Simulation summary

Within HSE06 hybrid DFT, quartz-type boron phosphate (P3₁21, no. 152) is found to have a theoretical Eg (direct) of 9.51 eV. Within r2SCAN meta-GGA, GdGaWO₆ (P2₁, no. 4) is found to have a theoretical Eg (direct) of 3.76 eV. Within r2SCAN meta-GGA, MgGe(BO₃)₂ (P2/c, no. 13) is found to have a heat of formation of -2.43 eV atom⁻¹. BaCuCrS₃ (Cmcm, no. 63) was studied in r²SCAN, at 300 K with vibrations, where its r2SCAN volume at 300 K including vibrational effects equals 20.36 A^3/atom.